1. Si0.5Ge0.5(100)-(2×1):H, one H per dimer atom, with an Cl areal density of 6.5 nm⁻² replacing H, recoil ejection of SiCl from the surface, COM kick to SiCl along the outward normal, E_recoil = 7.543 eV, 3 Si-Ge bonds to slab, group's Si at depth 2.03 Å from topmost atom, A_cell = 1.22 nm², T = 0 K, one run: r2SCAN molecular dynamics gain in potential energy (at 129.03 fs) 5.78 eV, gain in potential energy (at 159.54 fs) 6.04 eV, gain in potential energy (at 194.42 fs) 6.19 eV
2. β-Si3N4(0001) with 6.0 NH and 6.0 Si-H per nm², etch step (*N)2(*NH)SiH + HF(g) + HF(g) → (*N)2(*NH)SiF + HF(g) + H2(g) (HF replacing H, with a second HF as the proton's relay), A_cell = 1.50 nm²: r2SCAN+rVV10 highest occupied level of the slab (before the step, relative to vacuum) -5.15 eV, lowest unoccupied level of the slab (before the step, relative to vacuum) -0.64 eV, change in the cell's outward dipole (at the transition state, from the surface before the step) -0.32 e Å
3. cubic calcium difluoride, nearest-neighbor V_Ca–La_Ca pair, most stable configuration of each charge state: DFT-HSE06 (remark: not checked against measurements) change in formation energy at a hydrostatic volume change of -1.5% (charge -1, Fermi level at the valence band top) 165 meV, change in formation energy at a hydrostatic volume change of +1.5% (charge -1, Fermi level at the valence band top) -168 meV, change in formation energy at -2% biaxial strain in the (001) plane in the most favourable orientation (charge -1, Fermi level at the valence band top) 201 meV, change in formation energy at +2% biaxial strain in the (001) plane in the most favourable orientation (charge -1, Fermi level at the valence band top) -482 meV, change in formation energy at -1% strain under uniaxial stress along [110] in the most favourable orientation (charge -1, Fermi level at the valence band top) 23 meV, change in formation energy at +1% strain under uniaxial stress along [110] in the most favourable orientation (charge -1, Fermi level at the valence band top) -60 meV
4. Cl transfer to the surface (SiH3Cl* → SiH3* + Cl*) on the Si-terminated Mo3Si(110) slab with a preadsorbed O layer of 17.0 atoms nm⁻², slab cell with a surface area of 1.35 nm²: RPBE//rev-vdW-DF2 (remark: the layer has a lower arrangement that the search missed; the barrier may be too high, as the path starts above the reactants' lowest state; the surface itself rearranges; counts from the reactant's rearranged layer; the top may be too high, as its layer is in a higher form than the reactant's; the search may have missed a lower arrangement of the layer; may include a further rebuilding of the surface) energy of the transition state relative to the gas-phase reactant 3.51 eV
5. rutile (titanium(IV) oxide), nearest-neighbor Mg_Ti–F_O pair, charge -1, atom: F with 1 Mg at 2.01 Å, 2 Ti at 2.09 to 2.11 Å and 1 O at 2.59 Å, part of the defect: HSE06 ΔSCF on r2SCAN geometries (remark: such values missed their lab check, which had only other elements) core-level F 1s binding-energy shift (relative to F on O's site at charge +1) -0.12 eV
6. single vanadium atom on the (100) face of rhodium: r2SCAN+rVV10 (remark: the program warned about an electronic state) distance to the nearest Rh atom (at its lowest site) 2.30 Å, height above the clean surface's outermost atom (at its lowest site) 1.35 Å, Bader charge (at its lowest site) 1.06 e, magnitude of its Hirshfeld spin moment (at its lowest site) 0.00 μB
7. diamond-cubic germanium (space group Fd-3m, #227), nearest-neighbor Sb_Ge–In_Ge pair, most stable configuration of each charge state: DFT-HSE06 relaxation volume (charge 0) 22.1 Å³, slope of the formation energy with tensile biaxial strain in the (001) plane (charge 0) -130 meV/%, slope of the formation energy with tensile strain under uniaxial stress along [110] (charge 0, minimum over orientations) -67 meV/%, slope of the formation energy with tensile strain under uniaxial stress along [110] (charge 0, maximum over orientations) -60 meV/%
8. bare (100)-oriented MgO substrate, etch step PF3(g) → F (on 2 Mg) + PF2 (on 2 Mg and 1 O), with the surface's Mg-O parted (PF3 breaking its P-F bond), A_cell = 1.41 nm²: rev-vdW-DF2//r2SCAN+rVV10 (remark: not checked against measurements; the path starts from an adduct; the saddle covers only a later part of the step; the saddle may be that of another motion) activation barrier (from the start of the path) 1.02 eV, transition-state energy (relative to the separated reactants) -0.18 eV
9. tungsten mononitride (WN) (space group Pm-3m, #221), point defect Be_i: PBEsol on r2SCAN geometries (remark: not checked against measurements) solution energy (against bulk Be) -1.00 eV
10. monoclinic zirconium(IV) oxide (space group P21/c, #14), point defect Ti_Zr, charge -1, spin 1/2, about C1 symmetry, nucleus: O with 3 Zr at 2.13 to 2.25 Å and 1 Ti at 2.20 Å, 2.2 Å from the atom with the most spin: DD-PBE0 on HSE06 geometries isotropic ¹⁷O hyperfine coupling a 2.19 MHz, axial ¹⁷O hyperfine coupling b (A∥ = a + 2b) -1.43 MHz, quadrupole coupling eQVzz/h of ¹⁷O -0.58 MHz, net spin on the atom (in its Voronoi cell) 0.010 electrons
11. InP (space group F-43m), O on P's site at the P core of the perfect 60° dislocation, Burgers vector 1/2⟨110⟩, line along ⟨110⟩, glide plane (111), core structure: glide set, with a 5/7 ring and a single period, one defect per 16.7 Å of line: HSE06 on r2SCAN geometries (remark: the same calculation in r2SCAN missed its lab check in Si; includes the potential of a charged line, which depends on the cell) binding energy to the dislocation (positive if they attract, charge +1) 1.90 eV
12. wurtzite zinc monoxide, nearest-neighbor N_O–In_Zn pair, most stable configuration of each charge state: DD-r2SCAN (remark: not checked against measurements) lowest principal value of the elastic dipole (positive if it expands the crystal) (charge +1, Fermi level at the valence band top) 6.3 eV, middle principal value of the elastic dipole (positive if it expands the crystal) (charge +1, Fermi level at the valence band top) 11.3 eV, highest principal value of the elastic dipole (positive if it expands the crystal) (charge +1, Fermi level at the valence band top) 11.9 eV
13. gas-phase reaction ZnCpMe → ZnCp + Me: a collision-limit estimate on r2SCAN-D4//PBE0-D3(BJ) (remark: not checked against measurements) log10 of an upper bound on the high-pressure rate constant in s⁻¹ (200 °C) -13.4, log10 of an upper bound on the high-pressure rate constant in s⁻¹ (300 °C) -7.9, log10 of an upper bound on the high-pressure rate constant in s⁻¹ (400 °C) -4.0
14. interstitial hydrogen in amorphous tin zinc oxide (Sn:Zn = 1:1), 155-atom cell, configuration 3: r2SCAN + transition-state theory (remark: a learned potential made the glass; the activation energy is too high, to judge by measurements on In-Ga-Zn oxides) activation energy of the defect's diffusivity (charge +1, 100 to 400 °C) 0.98 eV, log10 of the diffusivity's Arrhenius prefactor in cm²/s (charge +1, 100 to 400 °C) -2.4
15. MgZnO2:Al (Pmc2₁, No. 26) with Al substituting for 3.12% of the Zn (6.6×10²⁰ cm⁻³), long-range-ordered alloy, regularly spaced neutral dopants, constrained to the pristine r2SCAN cell, no SO coupling: LAK on r2SCAN geometries (remark: the same calculation in HSE06 missed its lab check) Fermi level above the valence band edge 3.570 eV, rise of the absorption edge 0.721 eV, optical effective mass of the electrons 0.442 m_e, unscreened plasma energy 1.44 eV
16. silicon carbodiimide nitride (Si2CN4) (space group Aea2, #41), point defect Al_C, μ_Al = -3.26 eV and μ_C = 0 eV, referenced to the elements: r2SCAN with HSE06 band edges (remark: the host itself is unstable; the chemical potentials are unsure; not converged with the cell's size; an unsure finite-size correction; not checked against measurements) formation energy with Fermi level at valence band top (charge -3) 16.96 eV